First-principles data

rev-vdW-DF2 gives Cr$_{2}$Se$_{2}$ClI (space group Pmm2) an energy of formation of -0.69 eV per atom.

r²SCAN+rVV10 predicts that BaLaFeSnO$_{6}$ (space group Pc) (remark: not the ground state) has an energy of formation of -2.65 eV per atom.

DFT (PBEsol) gives Y$_{2}$AsSb (space group R-3m) an energy of formation of -1.38 eV per atom.

TM predicts that Pt2CuAl (space group Cmmm) has an energy of formation of -0.64 eV per atom.

PET-OMat-S (machine-learned potential) gives Y$_{2}$ScInN$_{4}$ (space group Pmm2) an energy of formation of -1.28 eV per atom.

HSE06 hybrid DFT gives ScNi$_{6}$Zn (space group P-6m2) (remark: doubtful: it includes the strain energy of another functional's geometry) an energy of formation of -0.21 eV per atom.

DFT (PBEsol) predicts that disilver carbonate (Ag$_{2}$CO$_{3}$) (space group P2$_{1}$/m) has an energy of formation of -0.78 eV per atom. Measurements on Ag2CO3 (P21/m) find a formation enthalpy of -506.14 kJ/mol (298 K).

PET-OMat-S (machine-learned potential) gives VNi$_{3}$Si$_{2}$ (space group P-6m2) an energy of formation of -0.29 eV per atom.

SOGGA predicts that Hf$_{3}$Ir (space group Pm-3n) has an energy of formation of -0.44 eV per atom.

r2SCAN meta-GGA predicts that Li$_{4}$CuCl$_{5}$ (space group R3m) has an energy of formation of -1.77 eV per atom.

LAK gives Zn2Cd2S2SeTe (space group Ama2) (remark: doubtful: it includes the strain energy of another functional's geometry) an energy of formation of -0.81 eV per atom.

HSE06 hybrid DFT gives W$_{2}$AgTe$_{4}$ (space group P3m1) (remark: doubtful: it includes the strain energy of another functional's geometry) an energy of formation of 0.07 eV per atom.